DFT results

Compound & Symmetry & Theory & Result \\
\hline
BaIn6Bi2 & P4/mmm & r²SCAN+rVV10 & formation enthalpy -0.23 eV/atom \\
CaPd4GaSn2 & R-3m & r2SCAN & ρλ product along the least favorable axis 18.7 ×10⁻¹⁶ Ω m² \\
Y4BiAsTe2 & No. 10 & r²SCAN+rVV10 & imaginary part of the interband dielectric function at 3 eV 7.4; imaginary part of the interband dielectric function at 5 eV 9.9 \\
RaGd2CoO5 & No. 71 & HSE06 & calculated band gap 3.46 eV \\
GaAl4P5 & No. 44 & r2SCAN & ΔE(VB1–VB2) 0.00 eV \\
Ta2NbAlB8 & P6/mmm & r2SCAN & bulk modulus B_0 261 GPa \\
C5H8AgBrN2 & No. 15 & r²SCAN+rVV10 & average net Bader charge per Ag atom 0.48 e; average net Bader charge per C atom 0.44 e; average net Bader charge per N atom -1.31 e; average net Bader charge per H atom 0.06 e; average net Bader charge per Br atom -0.55 e \\
LiCa4B3N6 & No. 229 & r2SCAN & bulk modulus B_0 92 GPa \\